[HSE06@PBE] ZnSnS2 (space group P-6m2), at 1 GPa: calculated smallest direct gap = 0.941 eV
[PBE0] orthorhombic aluminum niobate (space group Pbcn), +2.4% biaxial strain in the (001) plane, other dimensions held: calculated smallest direct gap = 4.996 eV
[HSE06@PBE] orthorhombic InGaAlN3 (space group Imm2): calculated smallest direct gap = 2.220 eV
[PBE0] orthorhombic GaB3N2P2 (space group Amm2): calculated smallest direct gap = 1.300 eV
[r2SCAN meta-GGA] rock-salt potassium chloride (space group Fm-3m): calculated smallest direct gap = 5.816 eV [lab value: band gap = 8.48 eV (NaCl structure)]
[vdW-DF-C09] tetragonal Cs2BaSnI6 (space group P4/m), +1% biaxial strain in the (001) plane: calculated smallest direct gap = 1.588 eV
[HSE06@PBE] HfZrO4 (space group P21/m), -1% biaxial strain in the (001) plane: calculated smallest direct gap = 6.327 eV
[GLLB-SC] Ge2NCl, sheet: calculated smallest direct gap = 1.839 eV
[WC] monoclinic TaNb2VO10 (space group Pm): calculated smallest direct gap = 1.283 eV
[HSE06@PBE] monoclinic aluminum oxide (space group C2/m), on the lattice of Ga2O3: calculated smallest direct gap = 5.651 eV [lab value: unstrained Al2O3 (α, R-3c): band gap = 8.7 eV (single crystal)]
[DFT (PBEsol)] tetragonal SiZrO4 (space group P-4m2), at 3 GPa: calculated smallest direct gap = 2.313 eV
[DFT (PBE)] akimotoite (MgSiO3) (space group R-3): calculated smallest direct gap = 6.015 eV [lab value: MgSiO3 (enstatite, Pbca): band gap = 8.8 eV (300 K, normal-incidence specular reflectance)]
[HSE06@PBE] tetragonal barium tetrafluorostannate, +3% uniaxial strain along [110], other dimensions held: calculated smallest direct gap = 4.366 eV
[PBE+D3(BJ)] 2H-tungsten diselenide: calculated smallest direct gap = 1.566 eV [lab value: smallest direct gap = 1.78 eV (2H, single crystal, 117 K, A exciton series limit, n = 2 to 5, thickness above 200 nm, exciton absorption series)]
[HSE06@PBE] tetragonal Ge2ZrSnO6 (space group P4/mmm): calculated smallest direct gap = 3.012 eV
[DFT (PBEsol)] monoclinic ZrSi2O6 (space group C2): calculated smallest direct gap = 5.412 eV